DD-r2SCANH run on Ba4ZnO5 (I4) finished: calculated smallest direct gap = 4.749 eV
r2SCAN50 run on YInSe2 (R-3m) finished: calculated E_g = 3.1 eV